DFT results

Within DFT-r2SCAN, a neutral oxygen vacancy (V_O) in Sc₂BiO [P4/nmm] (32-atom supercell) is found to have a near-Fermi-level density of states (DOS, window half-width ≈ 0.4 eV) of 0.474 states/eV per atom.

Within DFT-r2SCAN, a neutral Ni vacancy in Fe4Co2PtNi [P4/mmm] (32-atom cell) is found to have a near-Fermi-level density of states (DOS, window half-width ≈ 0.4 eV) of 0.780 states/eV per atom, a spin polarisation near the Fermi level of -66.31 %, a net spin magnetization integrated over the cell of 62.99 μ_B and a maximum spin magnetic moment on a single atom of 2.941 μ_B.

Within DFT-PBEsol, ZnPb₃Si₂ [Pn-3m] (remark: doubtful) is found to have a near-Fermi-level density of states (DOS, window half-width ≈ 0.4 eV) of 0.504 states/eV per atom.

Potassium substituting for barium (K_Ba) in Ba₂PdO₂F₂ [I4/mmm] (1 of 10 replaced) was studied in DFT-PBEsol, where its near-Fermi-level density of states (DOS, window half-width ≈ 0.4 eV) equals 0.463 states/eV per atom.

Within DFT-PBEsol, antimony substituting for nickel (Sb_Ni) (site 2 of 2) in CaNi₄O₈ [R-3m] (1 of 8 replaced) is found to have a near-Fermi-level density of states (DOS, window half-width ≈ 0.4 eV) of 0.489 states/eV per atom, a spin polarisation near the Fermi level of 39.54 %, a net spin magnetization integrated over the cell of 4.831 μ_B and a maximum spin magnetic moment on a single atom of 1.449 μ_B.

Within r²SCAN+SOC, BaGa₂Ge₂ [Cmcm] is found to have a near-Fermi-level density of states (DOS, window half-width ≈ 0.4 eV) of 0.146 states/eV per atom.

In experiments on MnPt3 (Pm-3m), the ordered moment is 3.64 μB (Cu3Au type, for Mn, ordered state). L12 MnPt₃ was studied in LDA (VWN), where its near-Fermi-level density of states (DOS, window half-width ≈ 0.4 eV) equals 0.895 states/eV per atom, its spin polarisation near the Fermi level equals 41.74 % and its maximum spin magnetic moment on a single atom equals 3.636 μ_B.

Within DFT-PBEsol, Ag9In2Bi [P4/mmm] is found to have a near-Fermi-level density of states (DOS, window half-width ≈ 0.4 eV) of 0.286 states/eV per atom.

TaV₂Ge₂ [P4/mbm] was studied in DFT-r2SCAN, where its near-Fermi-level density of states (DOS, window half-width ≈ 0.4 eV) equals 0.708 states/eV per atom.

Within optPBE-vdW, copper germanide [P6₃/mmc] is found to have a near-Fermi-level density of states (DOS, window half-width ≈ 0.4 eV) of 0.280 states/eV per atom.

Within r²SCAN+SOC, LaRh₂GaGe [I4mm] is found to have a near-Fermi-level density of states (DOS, window half-width ≈ 0.4 eV) of 0.472 states/eV per atom.

Within DFT-HSE06, Ta₄IrC₂ [Cmcm] is found to have a near-Fermi-level density of states (DOS, window half-width ≈ 0.4 eV) of 0.390 states/eV per atom.

Within r²SCAN+rVV10, Cr3Si [Pm-3n] is found to have a near-Fermi-level density of states (DOS, window half-width ≈ 0.4 eV) of 0.642 states/eV per atom.

Within DFT-r2SCAN, titanium substituting for niobium (Ti_Nb) (site 1 of 2) in HfNb₃C₄ [Cmmm] (1 of 12 replaced) is found to have a near-Fermi-level density of states (DOS, window half-width ≈ 0.4 eV) of 0.316 states/eV per atom.

Within HSE12, SrZn2 [P6/mmm] is found to have a near-Fermi-level density of states (DOS, window half-width ≈ 0.4 eV) of 0.576 states/eV per atom.

Within DFT-HSE06, Si substituting for In in CsCl-type RhIn [Pm-3m] (6.25% Si) is found to have a near-Fermi-level density of states (DOS, window half-width ≈ 0.4 eV) of 0.437 states/eV per atom.

Zirconium substituting for niobium (Zr_Nb) in YNbN₂ [P6₃/mmc] (1 of 8 replaced) was studied in DFT-r2SCAN, where its near-Fermi-level density of states (DOS, window half-width ≈ 0.4 eV) equals 0.130 states/eV per atom.

Hf₂Zr₅C₇ [R-3m] was studied in HSEsol, where its near-Fermi-level density of states (DOS, window half-width ≈ 0.4 eV) equals 0.111 states/eV per atom.

Within WC, Nb14WRh [Cmmm] is found to have a near-Fermi-level density of states (DOS, window half-width ≈ 0.4 eV) of 1.084 states/eV per atom.

Niobium substituting for antimony (Nb_Sb) (site 2 of 4) in Sb₈Te₃ [R-3m] (x_Nb = 12.5%) was studied in HSE06+D3(BJ), where its near-Fermi-level density of states (DOS, window half-width ≈ 0.4 eV) equals 0.389 states/eV per atom.

Within DFT-PBEsol, bismuth substituting for antimony (Bi_Sb) (6-fold site) in YPd₆Sb₄ [P-6m2] (1 of 12 replaced) is found to have a near-Fermi-level density of states (DOS, window half-width ≈ 0.4 eV) of 0.440 states/eV per atom.

Cd substituting for Au (6-fold site) in Ca2Au9Sn [C2/m] (1 in 27) was studied in r²SCAN+SOC (remark: doubtful: the cells may differ in a second way, such as a distortion that only some of them made, so their differences needn't come from the stated change), where its near-Fermi-level density of states (DOS, window half-width ≈ 0.4 eV) equals 0.345 states/eV per atom.

Within DFT-r2SCAN, Ru substituting for Co (14-fold site) in Y2Co17 [R-3m] (1 in 34) is found to have a near-Fermi-level density of states (DOS, window half-width ≈ 0.4 eV) of 0.913 states/eV per atom, a spin polarisation near the Fermi level of -66.81 %, a net spin magnetization integrated over the cell of 57.02 μ_B and a maximum spin magnetic moment on a single atom of 1.959 μ_B.

Within rVV10, a neutral selenium-on-sulfur antisite (Se_S) (site 4 of 6) in TaMoS₃Se [P3m1] (36-atom supercell) is found to have a near-Fermi-level density of states (DOS, window half-width ≈ 0.4 eV) of 0.383 states/eV per atom.